DFT results

crystal, space group, method, result
GaCu2La, #194, r2SCAN, color coordinate L* 81; a* value -3; b* coordinate in CIELAB colour space 12; chroma C* 12
TbRu2Ge2, I4/mmm, r2SCAN, reflectivity at 450 nm 41 %; reflectivity at 550 nm 44 %; reflectivity at 633 nm 47 %; reflectivity at 650 nm 47 %
CrCuTeO6, #102, r2SCAN, local magnetic moment on Cu -0.94 Bohr magnetons; local magnetic moment on Cr 2.14 Bohr magnetons
NiBaAs, #198, r2SCAN, Ba 5d partial density of states at the Fermi level per eV per Ba atom 0.25; Ni 3d partial density of states at the Fermi level per eV per Ni atom 0.61; As 4s partial density of states at the Fermi level per eV per As atom 0.016; As 4p partial density of states at the Fermi level per eV per As atom 0.38
Ga4ZrHf2, #139, r2SCAN, reflectivity at 450 nm 51 %; reflectivity at 550 nm 47 %; reflectivity at 633 nm 50 %; reflectivity at 650 nm 50 %
Zn3P2 (zinc phosphide), #206, r2SCAN, average partial charge on zinc by Bader partitioning 0.70 e; average partial charge on phosphorus by Bader partitioning -1.05 e
K4Na2FeH3F12, #3, r2SCAN+U, average spin moment per Fe atom including induced moments 5 Bohr magnetons
InPt2Ca, #194, r2SCAN, DOS(E_F) 0.39 per eV per atom
Mo3Hf3AsP2, #189, r2SCAN, ρλ along the worst axis 43.7 ×10⁻¹⁶ Ω m²
Co10FeMn4Ge5, #166, r2SCAN, magnetization M 1.30 μB per atom
Sc8As4PS3, R-3m, r2SCAN, imaginary dielectric function ε_2 (interband only) at 0.5 eV 2.0; imaginary dielectric function ε_2 (interband only) at 0.75 eV 0.78; imaginary dielectric function ε_2 (interband only) at 1 eV 1.0; imaginary dielectric function ε_2 (interband only) at 1.25 eV 2.7; imaginary dielectric function ε_2 (interband only) at 1.5 eV 4.6; imaginary dielectric function ε_2 (interband only) at 2 eV 7.0
Hf2GeSi, Amm2, r2SCAN, distance between the nearest germanium and silicon atoms 2.51 angstrom; distance between the nearest hafnium and silicon atoms 2.67 angstrom; distance between the nearest hafnium and germanium atoms 2.71 angstrom
In2Ca6ON, #225, r2SCAN, mean Bader basin volume V_Bader of Ca 15.0 Å3; mean Bader basin volume V_Bader of In 53.3 Å3; mean Bader basin volume V_Bader of O 17.7 Å3; mean Bader basin volume V_Bader of N 20.1 Å3
PdIrSc2, #123, r2SCAN, average partial charge on scandium by Bader partitioning 1.62 e; average partial charge on iridium by Bader partitioning -1.82 e; average partial charge on palladium by Bader partitioning -1.42 e
PdFe4W, #216, r2SCAN, real permittivity ε′ at 633 nm -1.8; dielectric loss factor ε″ at 633 nm wavelength 29
Cs2MoI2Cl4, I4/mmm, r2SCAN+U+rVV10, hole eff. mass (ab plane) 3.1 mₑ; effective mass of holes in the c direction 2.1 mₑ
Tl2MgPo2, #72, r2SCAN+rVV10, mean Bader basin volume V_Bader of Mg 7.4 Å3; mean Bader basin volume V_Bader of Tl 34.9 Å3; mean Bader basin volume V_Bader of Po 51.3 Å3
PuPa3Rb4S12, #229, r2SCAN+rVV10, density of states effective mass for electrons 13 mₑ; effective density of states in the conduction band at 300 K 1.2e+21 cm⁻³; separation between the lowest conduction band and the next one of the same spin 0.00 eV; hole eff. mass 0.73 mₑ; m_dh* 3.3 mₑ; effective density of states in the valence band at 300 K 1.5e+20 cm⁻³
UPaK2Te4, #10, r2SCAN+rVV10, potassium 3p occupation number per atom 6.0; normalized first moment of the occupied K 3p projected density of states about E_F -15.23 eV; protactinium 6d occupation number per atom 2.5; protactinium 5f occupation number per atom 1.9; normalized first moment of the occupied Pa 5f projected density of states about E_F -0.78 eV; uranium 6d occupation number per atom 2.2
GdCsS2, #166, r2SCAN+rVV10, principal EFG component V_zz at the Cs site -17.2 ×10²¹ V/m²; η of the EFG at Cs 0.00; Cs quadrupolar coupling magnitude 1.42 MHz; maximum cesium nuclear quadrupole resonance (NQR) frequency 0.305 MHz; principal EFG component V_zz at the Gd site 5.50 ×10²¹ V/m²; η of the EFG at Gd 0.01
MnCaBaTe3, #63, r2SCAN+rVV10 shifted to the HSE06 gap, theoretical E_onset − E_g 0.51 eV; energy at which direct absorption first reaches 10 per micrometre 2.84 eV; direct absorption coefficient at 589 nm 0.00 per μm; limiting efficiency of a 0.5-micrometre-thick solar cell based on the direct absorption spectrum 11.7 %
In2Au3Sr2, #63, r2SCAN, modulus of rigidity (G) 19.7 GPa; tensile modulus 53.5 GPa; Poisson ratio 0.36; volumetric mass density 9.15 g/cm³; bulk modulus 61.6 GPa; universal anisotropy index (5G_V/G_R + K_V/K_R − 6) 1.3
Co2CuCsCl6, #15, r2SCAN+U+rVV10, average partial charge on cesium by Bader partitioning 0.88 e; average partial charge on copper by Bader partitioning 0.68 e; average partial charge on cobalt by Bader partitioning 1.23 e; average partial charge on chlorine by Bader partitioning -0.67 e
AlTlSi3O8, #2, r2SCAN, energy above the ground-state hull 0.0 meV/atom; atomization energy per atom 6.13 eV per atom; volumetric mass density 3.94 g/cm³; formation energy per atom including spin-orbit coupling -2.853 eV per atom
Sn2Pd7Ba3, #166, r2SCAN, unscreened Drude plasma frequency ħω_p 3.17 eV; lowest bare plasma energy over all polarisations 2.55 eV; lowest plasmon energy 9.77 eV; solar-weighted absorptance of an optically thick sample 46 %; daylight transmission at 10 nm thickness 29 %; hyperbolic window width 0.00 eV
ordered SrMg1.5Zn0.5Sn2, #115, r2SCAN, Sr 4d partial density of states at the Fermi level per eV per Sr atom 0.11; Zn 3d partial density of states at the Fermi level per eV per Zn atom 0.007; Sn 5s partial density of states at the Fermi level per eV per Sn atom 0.027; Sn 5p partial density of states at the Fermi level per eV per Sn atom 0.33
AuMg4Sc5, #123, r2SCAN, reflectivity at 450 nm 54 %; reflectivity at 550 nm 54 %; reflectivity at 633 nm 55 %; reflectivity at 650 nm 55 %
AlLiSi4O10 petalite, -, r2SCAN, VB1–VB2 splitting 0.00 eV
IrCsO4, #88, r2SCAN, cesium 5p occupation number per atom 5.9; Cs 5p-band center vs. VBM (occupied states) -7.18 eV; iridium 5d occupation number per atom 5.8; Ir 5d-band center vs. VBM (occupied states) -6.66 eV; oxygen 2p occupation number per atom 4.7; O 2p-band center vs. VBM (occupied states) -3.88 eV
Fe2Si3, #60, r2SCAN, distance between the nearest iron and silicon atoms 2.21 angstrom
Cu2Mg4La, #65, r2SCAN, average partial charge on lanthanum by Bader partitioning 1.43 e; average partial charge on magnesium by Bader partitioning 0.80 e; average partial charge on copper by Bader partitioning -2.31 e
MgFe3Ru3P4, P-6m2, r2SCAN, unscreened plasma frequency 1.74 eV; root-mean-square Fermi velocity 1.99 ×10⁵ m/s; ρ_0 × λ 35.5 ×10⁻¹⁶ Ω m²; plasma frequency along the direction where it is lowest 1.55 eV; maximum plasma energy ħω_p 2.06 eV; product of bulk resistivity and mean free path (ρ_0λ) along the optimal axis 24.5 ×10⁻¹⁶ Ω m²